Computed values

Calculations on Ag on W's site in amorphous W36Si14N50 (mean over sites) with r2SCAN meta-GGA (remark: not checked against measurements; a learned potential made the glass; some hops end in hardly any well; some hops differ from the host atom's; only 1 site gave a value; sites were chosen for an easy hop of the host's atom) yield a vacancy-mechanism activation energy referenced to W self-diffusion, ΔEm − Eb with Eb positive for attraction of -1.13 eV.
Calculations on rhodium in place of an tungsten atom in amorphous WN (mean over sites) with RPBE on r2SCAN geometries (remark: not checked against measurements; a learned potential made the glass; some hops end in hardly any well; some hops differ from the host atom's; sites were chosen for an easy hop of the host's atom) yield a vacancy-mechanism activation energy referenced to W self-diffusion, ΔEm − Eb with Eb positive for attraction of -0.18 eV.
With r2SCAN meta-GGA, we obtain for germanium in place of an tungsten atom in amorphous WN (mean over sites) (remark: not checked against measurements; a learned potential made the glass; some hops don't start from their lowest state; only 1 site gave a value; sites were chosen for an easy hop of the host's atom) a vacancy-mechanism activation energy referenced to W self-diffusion, ΔEm − Eb with Eb positive for attraction of -1.32 eV.
Calculations on zirconium in place of an tungsten atom in amorphous W2N (mean over sites) with r2SCAN meta-GGA (remark: not checked against measurements; a learned potential made the glass; some hops end in hardly any well; some hops differ from the host atom's; sites were chosen for an easy hop of the host's atom) yield a vacancy-mechanism activation energy referenced to W self-diffusion, ΔEm − Eb with Eb positive for attraction of -1.70 eV.
Calculations on Rh on W's site in amorphous W36Si14N50 (mean over sites) with r2SCAN meta-GGA (remark: not checked against measurements; a learned potential made the glass; some hops don't start from their lowest state; other atoms move most in some hops; some hops differ from the host atom's; only 2 sites gave a value; sites were chosen for an easy hop of the host's atom) yield a vacancy-mechanism activation energy referenced to W self-diffusion, ΔEm − Eb with Eb positive for attraction of -0.57 eV.
With r2SCAN meta-GGA, we obtain for Be on W's site in amorphous WN (mean over sites) (remark: not checked against measurements; a learned potential made the glass; some hops differ from the host atom's; only 1 site gave a value; sites were chosen for an easy hop of the host's atom) a vacancy-mechanism activation energy referenced to W self-diffusion, ΔEm − Eb with Eb positive for attraction of -0.98 eV.